According to PBE, ordered ZnS0.6Se0.2Te0.2 (Imm2) has a lattice constant a of 4.006 Å, a lattice constant b of 4.006 Å, a lattice constant c of 28.13 Å, a density of 4.631 g/cm³, a mean distance to the nearest neighbour of 2.420 Å and a shortest distance between two atoms of 2.386 Å.